Computed values

## BaZrO3 (I4/mcm), -3% biaxial strain in the (001) plane
DFT-PBEsol results
energy relative to the unstrained cell: 25.65 meV/atom
mean in-plane stress, positive in tension: -9.653 GPa